Computed values

When a Ga atom (bonded to 5 O; 3.57 Å from the defect) at an O vacancy holding one H (charge +1; as H on metal; the missing O was bonded to 3 Ga; nearest metals Ga at 1.8 Å, Ga at 1.8 Å, Ga at 2.0 Å, Zn at 2.9 Å and Ga at 3.0 Å) in a-GaZnO (Ga:Zn = 5:1) is calculated with r2SCAN (remark: such values missed their lab check; a learned potential made the glass), the ⁷¹Ga NMR quadrupolar coupling parameter C_Q is 20.3 MHz and the electric field gradient asymmetry parameter is 0.67.